Calculated properties

formula, symmetry, method, remark, E − E(P42/mnm) [meV atom⁻¹]
ZnO, P63/mmc, PBEsol+D3, doubtful: it relaxed to a cell whose proportions differ from the given one's by over 8%, 316.4